DFT results

The band of the Hf-Cl stretch of Cl bonded to Hf (2 modes per cell) at the reacting site after the step O-HfCl3* + tBuOH → O-HfCl2(OtBu)* + HCl (earlier: HfCl4 binds at O-H and loses Cl as HCl) on OH-terminated α-cristobalite SiO2(101) with 4.9 single Si-OH groups per nm² (A_cell = 1.6 nm²) was studied in r2SCAN+rVV10 (remark: not checked against measurements; the product may have lower forms; less sure, as it couples to atoms that were held), where its IR intensity per cell with the field normal to the surface equals 25 km/mol.